{"compound": "BBB(ads) → B2(ads) + B(ads) on RhAl(110) with mixed Al/Rh termination", "method": "harmonic transition-state theory on optB88-vdW//rev-vdW-DF2", "remark": "the same calculation in rev-vdW-DF2 missed its lab check on barriers; the barrier may be too low, as DFT didn't follow the whole path", "log10(k_f/s⁻¹) at 200 °C": -0.3, "log10(k_f/s⁻¹) at 300 °C": 2.0, "log10(k_f/s⁻¹) at 400 °C": 3.6, "log10 of the reverse rate constant in s⁻¹ at 300 °C, per site at unit coverages": 6.7}
{"compound": "MoCl(ads) + H(ads) → Mo(ads) + HCl(ads) on Si-terminated tetragonal MoSi2(112)", "method": "harmonic transition-state theory on rev-vdW-DF2", "remark": "this method missed its lab check on barriers; no saddle was found on the path", "log₁₀(k_1/s⁻¹), forward step, per site with θ = 1 for each adsorbed reactant, T = 200 °C": -11.2, "log₁₀(k_1/s⁻¹), forward step, per site with θ = 1 for each adsorbed reactant, T = 300 °C": -6.7, "log₁₀(k_1/s⁻¹), forward step, per site with θ = 1 for each adsorbed reactant, T = 400 °C": -3.5, "log10 of the reverse rate constant in s⁻¹ at 300 °C, per site at unit coverages": 13.1}
{"compound": "the reaction CH3CH2CH2* → CH3CHCH2* + H* on Si-terminated C49-TiSi2(021) (axes a < c < b)", "method": "harmonic transition-state theory on optB88-vdW//rev-vdW-DF2", "remark": "the same calculation in rev-vdW-DF2 missed its lab check on barriers", "log10(k_f/s⁻¹) at 200 °C": -2.0, "log10(k_f/s⁻¹) at 300 °C": 0.5, "log10(k_f/s⁻¹) at 400 °C": 2.3, "log10 of the reverse rate constant in s⁻¹ at 300 °C, per site at unit coverages": 3.5}
{"compound": "SiFI2* → SiI2* + F* on the Si-terminated TaSi2(10-12) surface", "method": "harmonic transition-state theory on RPBE//rev-vdW-DF2", "log10(k_f/s⁻¹) at 200 °C": 6.8, "log10(k_f/s⁻¹) at 300 °C": 7.8, "log10(k_f/s⁻¹) at 400 °C": 8.6, "log10 of the reverse rate constant in s⁻¹ at 300 °C, per site at unit coverages": 9.1}
{"compound": "Al(C2H5)3Cl* + Cu* -> Al(C2H5)2Cl* + Cu(C2H5)* step on the Al-terminated θ-CuAl2(001) slab", "method": "harmonic transition-state theory on rev-vdW-DF2", "remark": "this method missed its lab check on barriers; the surface itself rearranges; the path may rise further; only an estimate, as no saddle converged", "log₁₀(k_1/s⁻¹), forward step, per site with θ = 1 for each adsorbed reactant, T = 200 °C": 8.3, "log₁₀(k_1/s⁻¹), forward step, per site with θ = 1 for each adsorbed reactant, T = 300 °C": 9.1, "log₁₀(k_1/s⁻¹), forward step, per site with θ = 1 for each adsorbed reactant, T = 400 °C": 9.6}
{"compound": "scission of chemisorbed SiHI into adsorbed SiI and adsorbed H on CsCl-type RuSi(110) with Ru/Si termination", "method": "harmonic transition-state theory on RPBE//rev-vdW-DF2", "log10(k_f/s⁻¹) at 200 °C": 10.5, "log10(k_f/s⁻¹) at 300 °C": 11.0, "log10(k_f/s⁻¹) at 400 °C": 11.3, "log10 of the reverse rate constant in s⁻¹ at 300 °C, per site at unit coverages": 10.2}
{"compound": "surface reaction Al(N(CH3)2)2Br(ads) → Al(N(CH3)2)2(ads) + Br(ads) on Al3Ta(110) with Al termination", "method": "harmonic transition-state theory on rev-vdW-DF2", "remark": "this method missed its lab check on barriers", "log10(k_f/s⁻¹) at 200 °C": 7.7, "log10(k_f/s⁻¹) at 300 °C": 8.6, "log10(k_f/s⁻¹) at 400 °C": 9.3, "log10 of the reverse rate constant in s⁻¹ at 300 °C, per site at unit coverages": 12.1, "log₁₀ of the surface reaction probability per collision from the gas phase at 300 °C": 0.0}
{"compound": "side-chain bond scission in cyclo[C(CH(CH3)2)CHCHC(CH3)(O)CHCH]* to form cyclo[C(C(CH3)2)CHCHC(CH3)(O)CHCH]* and H* on Ru(10-11)", "method": "harmonic transition-state theory on r2SCAN+rVV10//rev-vdW-DF2", "remark": "the same calculation in rev-vdW-DF2 missed its lab check on barriers", "log10(k_f/s⁻¹) at 200 °C": 12.5, "log10(k_f/s⁻¹) at 300 °C": 12.5, "log10(k_f/s⁻¹) at 400 °C": 12.5, "log10 of the reverse rate constant in s⁻¹ at 300 °C, per site at unit coverages": 6.6}
{"compound": "reaction Ir(Me-amd)(CO)2* → Ir(Me-amd)(CO)* + CO* on Al/Ir-terminated IrAl(110)", "system": "Me-amd: N,N'-dimethylacetamidinate", "method": "harmonic transition-state theory on rev-vdW-DF2", "remark": "this method missed its lab check on barriers", "log10(k_f/s⁻¹) at 200 °C": 9.9, "log10(k_f/s⁻¹) at 300 °C": 10.6, "log10(k_f/s⁻¹) at 400 °C": 11.1, "log10 of the reverse rate constant in s⁻¹ at 300 °C, per site at unit coverages": 3.3, "log₁₀ of the surface reaction probability per collision from the gas phase at 300 °C": 0.0}
{"compound": "elementary step MoO(C6H6)* + * → MoO* + C6H6* on Mo(111)", "method": "harmonic transition-state theory on optB88-vdW//rev-vdW-DF2", "remark": "the same calculation in rev-vdW-DF2 missed its lab check on barriers; no saddle, as the path falls straight to the products", "log10(k_f/s⁻¹) at 200 °C": 7.1, "log10(k_f/s⁻¹) at 300 °C": 8.2, "log10(k_f/s⁻¹) at 400 °C": 9.0, "log10 of the reverse rate constant in s⁻¹ at 300 °C, per site at unit coverages": 9.3}
{"compound": "the reaction SiCl2N(CH3)2* → SiClN(CH3)2* + Cl* on Si-terminated PtSi(011) (axes b < a < c)", "method": "harmonic transition-state theory on rev-vdW-DF2", "remark": "this method missed its lab check on barriers", "log10(k_f/s⁻¹) at 200 °C": 7.7, "log10(k_f/s⁻¹) at 300 °C": 8.7, "log10(k_f/s⁻¹) at 400 °C": 9.4, "log10 of the reverse rate constant in s⁻¹ at 300 °C, per site at unit coverages": 4.9}
{"compound": "the reaction Rh(acac)(cod)* → Rh(cod)* + acac* on Rh(111) precovered with 5.7 NH per nm²", "system": "1.57 nm² cell, acac: acetylacetonate, cod: 1,5-cyclooctadiene", "method": "harmonic transition-state theory on r2SCAN+rVV10//rev-vdW-DF2", "remark": "the same calculation in rev-vdW-DF2 missed its lab check on clean surfaces' barriers; the slab's lower magnetic state isn't used; may be too fast, as any rise to the separated fragments isn't counted", "log10(k_f/s⁻¹) at 200 °C": 5.2, "log10(k_f/s⁻¹) at 300 °C": 6.3, "log10(k_f/s⁻¹) at 400 °C": 7.1, "log10 of the probability of reaction per impinging gas molecule at 300 °C, provided the layer does not block it": 0.0}